Computed values

With PBEsol, we obtain for TlNbOF4 [C2] a shortest distance between two atoms of 1.779 Å.
With PBEsol, we obtain for Ni3PtCr [C2/m] a theoretical band gap of 0.00 eV.
With MS-PBEl, we obtain for the (11-20) facet of Al6Cu3Ni [P3m1] (film 8.2 angstroms in thickness) a density of states within about 0.2 eV of the Fermi level of 0.272 states/eV per atom.
With optB86b-vdW, we obtain for lanthanum incorporated on the yttrium sublattice (LaY) in PdYBa2O6 [Fm-3m] (site fraction 1/4) a density of states within about 0.4 eV of the Fermi level of 0.801 states/eV per atom.
With r2SCAN, we obtain for a neutral F vacancy (site 2 of 6) in a sheet of MnAs2F12 (45-atom cell) (remark: doubtful) an electron affinity of 7.95 eV.
With PBEsol, we obtain for Au5Pd2Mg [Pbam] a density of states within about 0.4 eV of the Fermi level of 0.284 states/eV per atom.
With PBEsol, we obtain for the (001) surface of Li2O [P42/mnm] (4.6 Å film) an electron affinity of 2.13 eV.
Calculations on the (110) facet of Pt3RhNb4 [P4/mmm] (film 7.9 angstroms in thickness) with r²SCAN+SOC (remark: doubtful: it includes the strain energy of another functional's geometry) yield a surface energy of 2.60 J/m².
Calculations on Bi2Ti [Fddd] with HSE06 yield a density of states within about 0.4 eV of the Fermi level of 0.407 states/eV per atom.
With PBEsol, we obtain for the (001) facet of D011 Al3Ni (film 4.8 angstroms in thickness) a density of states within about 0.2 eV of the Fermi level of 0.347 states/eV per atom.
With r2SCAN, we obtain for the (100) facet of Pt7V [I4/mmm] (film 9.7 angstroms in thickness) a mean distance to the nearest neighbour of 2.669 Å, a distance between the film's outermost nuclei of 7.714 Å and a shortest distance between two atoms of 2.566 Å.
Calculations on Sb3TeSe [P2/m] with PET-MAD-S 1.6 (machine-learned potential) (remark: doubtful: it relaxed to a cell whose proportions differ from the given one's by over 8%) yield a shear modulus (Hill average) of 16.58 GPa, a Young's modulus (Hill average) of 44.07 GPa, a highest zone-centre vibration of the computed cell of 162.8 cm⁻¹, an energy of mixing from Sb3Te2 and Sb3Se2 in the R-3m structure of 5.066 meV/atom, a Poisson's ratio (Hill average) of 0.329 and a longitudinal speed of sound in a polycrystal of 3.205 km/s.
Calculations on the (100) facet of Ag3AsS4 [I-42m] (film 5.6 angstroms in thickness) with optPBE-vdW yield an ionization energy of 6.06 eV.
Calculations on a (110) slab of AlZnIr2 (with a thickness of about 13 Å) with HISS yield a theoretical band gap of 0.00 eV.
With HSE06, we obtain for the (010) facet of TlAg2AsS4 [I222] (film 10.1 angstroms in thickness) a theoretical band gap of 2.19 eV.
With HSE06+D3, we obtain for a 2D form of SiSSe [P21/c] (1L) a cleavage energy of 0.16 J/m².
Calculations on TlLa5S4 [I4/m] with PET-MAD-S 1.6 (machine-learned potential) yield a shear modulus (Hill average) of 34.53 GPa, a Young's modulus (Hill average) of 89.59 GPa, an elastic constant C11 of 142.5 GPa, an elastic constant C12 of 45.78 GPa, an elastic constant C13 of 31.44 GPa and an elastic constant C33 of 160.8 GPa.
With r2SCAN, we obtain for NiRu3Zr2SiGe2 [Pm] (remark: doubtful: the cell and its end members may not have kept one structure) an energy of mixing from Zr2Ru3NiSi3 and Zr2Ru3NiGe3 in the Amm2 structure of 5.481 meV/atom.
With HSE06, we obtain for boron incorporated on the carbon sublattice (B(C)) in ZnV4GeC2 [P-6m2] (site fraction 1/8) a density of states within about 0.4 eV of the Fermi level of 0.432 states/eV per atom.
With PBEsol, we obtain for the (010) facet of α-Bi2Rh (film 6.8 angstroms in thickness) an electron affinity of 4.11 eV.
With LDA, we obtain for iodine incorporated on the sulfur sublattice (IS) (site 2 of 3) in ScNaP2S6 [Fdd2] (site fraction 1/24) (remark: doubtful: it includes the strain energy of another functional's geometry) a substitution energy of 0.87 eV.
With SevenNet-0 (machine-learned potential), we obtain for the (110) facet of MnMoNbTa [F-43m] (film 11.0 angstroms in thickness) a surface energy of 2.49 J/m².
With r2SCAN, we obtain for Sc4FeBi [C2/c] a formation energy of -0.31 eV per atom.
Calculations on a 2D form of MoTaTe4 with PBEsol yield a work function of 4.83 eV.